Computed values

compound & space group & system & theory & remark & result \\
\hline
In-Ga-Zn oxide (amorphous, 3:1:1 metal atomic ratio) & - & O atom (neighbours In at 2.11 Å (which has 5 O), In at 2.13 Å (6 O), In at 2.26 Å (7 O), In at 2.31 Å (6 O); 2.81 Å from the defect) at an O vacancy (charge +1; the missing O was bonded to 3 In; nearest metals In at 2.0 Å, In at 2.1 Å, In at 2.3 Å, In at 3.3 Å and Ga at 3.6 Å) & LAK on r2SCAN geometries & a learned potential made the glass; it may ionize in a larger cell; this form is never the stable one in HSE06 & s-orbital spin population in the atom's PAW sphere 0.004 electrons; p-orbital spin population in the atom's PAW sphere 0.028 electrons \\
amorphous Al2O3 with 7.2 OH per nm² & - & tricarbonyl(1,3-cyclohexadiene)ruthenium adsorbed, 1.11 nm² cell & optB88-vdW//r2SCAN+rVV10 & not checked against measurements; one patch of a glass that a learned potential made; the slab has a lower form & adsorption energy for molecular (undissociated) adsorption, negative if favorable -1.08 eV \\
Si-I & - & Zn–vacancy pair (ZnSi–VSi), ground-state structure at each charge state q & HSE06 hybrid DFT & - & ΔE$_{f}$ (q = 0) at a hydrostatic volume change ΔV/V$_{0}$ = -1.5% -231 meV; ΔE$_{f}$ (q = 0) at a hydrostatic volume change ΔV/V$_{0}$ = +1.5% 204 meV; E$_{f}$(ε) − E$_{f}$(0) for charge state q = 0, biaxial strain ε = -2% in the (001) plane, most favorable orientation -444 meV; E$_{f}$(ε) − E$_{f}$(0) for charge state q = 0, biaxial strain ε = +2% in the (001) plane, most favorable orientation 286 meV; formation enthalpy change of the defect in charge state 0 with uniaxial loading along [110] to -1% strain, preferred orientation -132 meV; formation enthalpy change of the defect in charge state 0 with uniaxial loading along [110] to +1% strain, preferred orientation 35 meV \\
C & Fd-3m, No. 227 & substitutional Cl (ClC) & r2SCAN meta-GGA & - & Cl–C nearest-neighbour bond length for charge -1 1.71 Å; displacement of Cl from the lattice site in charge state -1 0.41 Å; Cl–C nearest-neighbour bond length for charge -2 1.70 Å; displacement of Cl from the lattice site in charge state -2 0.47 Å \\